Calculated properties

| Formula | Symmetry | Case | Functional | Maximum S²σ/τ at 300 K [×10¹⁰ W/(m K² s)] | Maximum S²σ/τ at 600 K [×10¹⁰ W/(m K² s)] | Maximum S²σ/τ at 900 K [×10¹⁰ W/(m K² s)] |
|---|---|---|---|---|---|---|
| HoPtSb | No. 216 | hole carriers | hybrid DFT (HSE06) | 9.9 | 26 | 46 |